Relaxed structures from a DFT study of the reaction Ti(CH3)2Cp2* → Ti(cyclo[CCHCHCHCH])(CH3)2(Cp)* + H* on Si-terminated C54-TiSi2(111) precovered with 2.8 (Cp) per nm²

They can include metastable forms and reference structures, such as a clean host or a free molecule. Learned potentials proposed many of the starting structures, and made any amorphous part.

A slab (C25H25Si64Ti32), relaxed in rev-vdW-DF2 with the first 40 atoms held:
146
Lattice="13.9682 0 0 -5.9337 13.0041 0 0 0 27.5" pbc="T T F"
Si 10.981 0.555 6
Si 1.509 2.181 6
Si 6.006 3.806 6
Si 10.502 5.432 6
Si 1.03 7.057 6
Si 5.526 8.683 6
Si -3.946 10.308 6
Si 0.551 11.934 6
Si 8.08 1.548 6.934
Si -1.392 3.174 6.934
Si 3.104 4.799 6.934
Si 7.601 6.425 6.934
Si -1.871 8.05 6.934
Si 2.625 9.676 6.934
Si 7.122 11.301 6.934
Si -2.35 12.927 6.934
Ti 13.449 0.798 7.256
Ti 3.977 2.423 7.256
Ti 8.473 4.049 7.256
Ti -0.999 5.674 7.256
Ti 3.498 7.3 7.256
Ti 7.994 8.925 7.256
Ti -1.478 10.551 7.256
Ti 3.019 12.176 7.256
Ti 6.051 0.165 8.19
Ti 10.548 1.791 8.19
Ti 1.076 3.416 8.19
Ti 5.572 5.042 8.19
Ti 10.068 6.667 8.19
Ti 0.597 8.293 8.19
Ti 5.093 9.918 8.19
Ti -4.379 11.544 8.19
Si 1.948 1.04 8.512
Si 6.445 2.666 8.512
Si 10.941 4.291 8.512
Si 1.469 5.917 8.512
Si 5.965 7.542 8.512
Si -3.506 9.168 8.512
Si 0.99 10.793 8.512
Si 5.486 12.419 8.512
Si 8.486 0.5 9.432
Si 8.021 5.352 9.442
Si 3.028 8.621 9.443
Si 7.521 10.209 9.45
Si 13.011 2.082 9.452
Si 3.542 3.709 9.453
Si -1.456 6.953 9.462
Si -1.961 11.837 9.455
Si 4.331 1.293 9.738
Si 8.843 2.98 9.725
Si -0.643 4.539 9.728
Si 3.841 6.176 9.736
Si 8.355 7.795 9.729
Si -1.123 9.422 9.739
Si 7.887 12.664 9.719
Si 3.397 11.09 9.842
Si 0.33 12.016 10.416
Si 11.02 0.665 10.518
Si 5.97 3.911 10.538
Si 5.423 8.799 10.525
Si -4.027 10.424 10.543
Si 1.448 2.287 10.562
Si 10.433 5.56 10.591
Si 0.963 7.193 10.589
Ti 11.307 3.136 11.13
Ti 1.833 4.781 11.107
Ti 6.344 6.402 11.137
Ti -3.131 8.058 11.148
Ti 1.349 9.698 11.117
Ti -3.637 12.896 11.118
Ti 6.787 1.462 11.193
Ti 5.872 11.275 11.189
Ti 13.441 0.909 11.883
Ti 3.875 2.561 11.895
Ti -1.1 5.768 11.891
Ti 3.397 7.457 11.904
Ti 7.92 8.987 11.916
Si 9.223 1.642 12.043
Ti 8.415 4.101 12.017
Ti -1.548 10.618 11.993
Si -0.27 3.447 12.249
Si 4.194 5.104 12.238
Si 8.317 11.528 12.236
Si 4.635 0.213 12.3
Si 8.856 6.604 12.259
Si -0.582 8.234 12.257
Si 3.75 10.055 12.262
Si 0.684 11.966 12.674
Si 11.209 0.518 12.89
Si 1.618 2.05 12.937
Si 6.035 3.67 12.879
Si 5.569 8.554 12.898
Si -3.886 10.033 12.979
Si 10.658 5.115 13.081
Si 1.141 6.631 13.083
Ti 3.062 12.32 13.339
H 7.998 8.567 13.977
H 8.676 2.765 14.273
C 6.936 8.679 14.362
H 2.077 5.002 14.632
H 6.49 6.48 14.729
H -1.858 11.74 14.69
H 11.222 3.441 14.848
C 8.991 3.691 14.757
H -0.204 9.592 14.847
C -2.138 10.691 14.766
C 10.377 4.138 14.903
C 1.618 5.96 14.926
C -1.29 9.59 14.91
C -3.519 10.22 14.974
H 6.998 10.839 15.014
H 3.476 7.265 15.116
C 6.446 7.496 15.113
C -2.083 8.445 15.247
C -3.406 8.82 15.337
C 6.714 9.817 15.262
H 3.267 9.999 15.307
C 3.125 11.077 15.319
C 1.874 11.758 15.306
C 8.065 0.157 15.372
H 7.312 0.943 15.366
H -1.683 7.443 15.36
H -4.303 10.876 15.362
H 0.893 11.293 15.355
C 4.146 12.062 15.406
C 9.462 0.338 15.451
H 9.976 1.292 15.542
C 8.186 4.54 15.506
C 2.482 7.017 15.49
H 5.211 11.868 15.458
H 7.101 4.475 15.584
H 9.72 8.164 15.55
H -0.38 5.216 15.688
C 0.441 5.924 15.8
C 10.332 5.233 15.853
C 9.011 5.495 16.17
H 11.202 5.777 16.214
C 5.934 7.93 16.31
C 6.111 9.358 16.405
C 1.815 7.612 16.53
C 0.558 6.926 16.73
H 8.65 6.296 16.812
H 5.453 7.305 17.061
H 2.168 8.456 17.123
H 5.793 9.97 17.25
H -0.174 7.182 17.495
